Calculations on interstitial Ir in alpha-Al2O3 (R-3c) (charge -2, spin 1/2, about C1 symmetry, nucleus: Al with 4 O at 1.76 to 1.90 Å and 1 Ir at 2.25 Å, 2.25 Å from the atom with the most spin) with r²SCAN on HSE06 geometries (remark: a lower, rearranged state exists) yield a ²⁷Al quadrupolar coupling constant of 7.86 MHz and a Voronoi spin population of the atom of 0.002 electrons.
Calculations on Ca on Al's site next to Zn on Al's site in wurtzite AlN (P63mc) (charge +1, spin 3/2, about Cs symmetry, nucleus: Al with 4 N at 1.86 to 1.90 Å, 1.9 Å from the atom with the most spin, mean of 2 alike, the higher in isotropic coupling's size of 2 such) with PBEsol on HSE06 geometries (remark: a state with opposed spins is lower; the ground state is unsure) yield a ²⁷Al quadrupolar coupling constant of 4.53 MHz and a Voronoi spin population of the atom of -0.001 electrons.